{"formula": "reaction 6 Al(C2H5)3(g) + 1/2 [ScBr3]2(g) → Al3Sc(s) + 3 Al(C2H5)2Br(g) + 6 C2H4(g) + 6 C2H6(g)", "xc": "r2SCAN+rVV10//rev-vdW-DF2", "remark": "this method missed its lab check, putting depositions too far uphill", "ΔE_elec of reaction [eV]": 0.92, "ΔG at 200 °C with each gas at 1 bar [eV]": -4.23, "ΔG at 300 °C with each gas at 1 bar [eV]": -5.24, "ΔG at 400 °C with each gas at 1 bar [eV]": -6.22}
{"formula": "reaction Ru(dmpd)2(g) + 28 H2O(g) → Ru(s) + 14 CO2(g) + 39 H2(g)", "case": "dmpd: 2,4-dimethylpentadienyl", "xc": "r2SCAN+rVV10//rev-vdW-DF2", "remark": "this method missed its lab check, putting depositions too far uphill", "ΔE_elec of reaction [eV]": 16.92, "ΔG at 200 °C with each gas at 1 bar [eV]": -2.45, "ΔG at 300 °C with each gas at 1 bar [eV]": -5.04, "ΔG at 400 °C with each gas at 1 bar [eV]": -7.74}
{"formula": "reaction Rh(acac)(CO)2(g) + 3 (CH3)2NNH2(g) → Rh(s) + 3 CH3NCH2(g) + 3 HCN(g) + 4 CO(g) + 13/2 H2(g)", "case": "acac: acetylacetonate", "xc": "r2SCAN+rVV10//rev-vdW-DF2", "remark": "this method missed its lab check, putting depositions too far uphill", "ΔE_elec of reaction [eV]": 11.28, "ΔG at 200 °C with each gas at 1 bar [eV]": 0.70, "ΔG at 300 °C with each gas at 1 bar [eV]": -1.09, "ΔG at 400 °C with each gas at 1 bar [eV]": -2.88}
{"formula": "reaction Ir(acac)(CO)2(g) + 1/2 chd(g) → Ir(s) + Hacac(g) + 1/2 C6H6(g) + 2 CO(g)", "case": "Hacac: acetylacetone (enol), acac: acetylacetonate, chd: 1,3-cyclohexadiene", "xc": "RPBE//rev-vdW-DF2", "remark": "this method missed its lab check, putting depositions too far uphill", "ΔE_elec of reaction [eV]": 1.05, "ΔG at 200 °C with each gas at 1 bar [eV]": -0.51, "ΔG at 300 °C with each gas at 1 bar [eV]": -0.80, "ΔG at 400 °C with each gas at 1 bar [eV]": -1.08}
{"formula": "reaction of MoCl₅ vapor with 5 equiv of SiH(CH₃)₃ gas yielding solid molybdenum, 5 equiv of SiCl(CH₃)₃ gas and 5/2 equiv of H₂ gas", "xc": "r2SCAN+rVV10//rev-vdW-DF2", "remark": "this method missed its lab check, putting depositions too far uphill", "ΔE_elec of reaction [eV]": -4.60, "ΔG at 200 °C with each gas at 1 bar [eV]": -5.26, "ΔG at 300 °C with each gas at 1 bar [eV]": -5.38, "ΔG at 400 °C with each gas at 1 bar [eV]": -5.51}
{"formula": "reaction 3 MoH2Cp2(g) + 1/2 Si2H6(g) → Mo3Si(s) + 6 CpH(g) + 3/2 H2(g)", "xc": "rev-vdW-DF2", "remark": "this method missed its lab check, putting depositions too far uphill", "ΔE_elec of reaction [eV]": -0.87, "ΔG at 200 °C with each gas at 1 bar [eV]": -3.74, "ΔG at 300 °C with each gas at 1 bar [eV]": -4.37, "ΔG at 400 °C with each gas at 1 bar [eV]": -4.99}
{"formula": "reaction 4 [Al(N(CH3)2)3]2(g) + Ta(CH3)3Cl2(g) → Al3Ta(s) + 3 Al(N(CH3)2)2(CH3)(g) + 2 Al(N(CH3)2)2Cl(g) + 7 HN(CH3)2(g) + 7 CH3NCH2(g)", "xc": "rev-vdW-DF2", "remark": "this method missed its lab check, putting depositions too far uphill", "ΔE_elec of reaction [eV]": 16.74, "ΔG at 200 °C with each gas at 1 bar [eV]": 3.88, "ΔG at 300 °C with each gas at 1 bar [eV]": 1.39, "ΔG at 400 °C with each gas at 1 bar [eV]": -1.07}
{"formula": "the reaction NH3(g) → 3/2 H2(g) + 1/2 N2(g)", "xc": "optB88-vdW//rev-vdW-DF2", "remark": "not checked against measurements", "ΔE_elec of reaction [eV]": 0.77, "ΔG at 200 °C with each gas at 1 bar [eV]": -0.08, "ΔG at 300 °C with each gas at 1 bar [eV]": -0.19, "ΔG at 400 °C with each gas at 1 bar [eV]": -0.31}
{"formula": "reaction Co(Me-amd)2(g) + Si2H6(g) → CoSi2(s) + HMe-amd(g) + CH3NCNCH3(g) + 1/2 C2H4(g) + 3 H2(g)", "case": "HMe-amd: N,N'-dimethylacetamidine, Me-amd: N,N'-dimethylacetamidinate", "xc": "r2SCAN+rVV10//rev-vdW-DF2", "remark": "this method missed its lab check, putting depositions too far uphill", "ΔE_elec of reaction [eV]": -1.14, "ΔG at 200 °C with each gas at 1 bar [eV]": -3.22, "ΔG at 300 °C with each gas at 1 bar [eV]": -3.61, "ΔG at 400 °C with each gas at 1 bar [eV]": -4.01}
{"formula": "reaction IrCp(CO)2(g) + 2 Al(C2H5)3(g) → IrAl(s) + AlCp(g) + 3 C2H4(g) + 3 C2H6(g) + 2 CO(g)", "xc": "optB88-vdW//rev-vdW-DF2", "remark": "this method missed its lab check, putting depositions too far uphill", "ΔE_elec of reaction [eV]": 0.52, "ΔG at 200 °C with each gas at 1 bar [eV]": -3.40, "ΔG at 300 °C with each gas at 1 bar [eV]": -4.15, "ΔG at 400 °C with each gas at 1 bar [eV]": -4.88}
{"formula": "Ni(CH₂CHCH₂)₂(g) + 2/3 Si₃H₈(g) → NiSi₂(s) + 3 C₂H₂(g) + 14/3 H₂(g)", "xc": "optB88-vdW//rev-vdW-DF2", "remark": "this method missed its lab check, putting depositions too far uphill", "ΔE_elec of reaction [eV]": 4.78, "ΔG at 200 °C with each gas at 1 bar [eV]": 0.47, "ΔG at 300 °C with each gas at 1 bar [eV]": -0.28, "ΔG at 400 °C with each gas at 1 bar [eV]": -1.05}
{"formula": "reaction MoH2Cp2(g) + 2 SiH2I2(g) → MoSi2(s) + CpH(g) + 5/2 C2H2(g) + 5/2 H2(g) + 4 I(g)", "xc": "optB88-vdW//rev-vdW-DF2", "remark": "this method missed its lab check, putting depositions too far uphill", "ΔE_elec of reaction [eV]": 10.94, "ΔG at 200 °C with each gas at 1 bar [eV]": 6.52, "ΔG at 300 °C with each gas at 1 bar [eV]": 5.65, "ΔG at 400 °C with each gas at 1 bar [eV]": 4.77}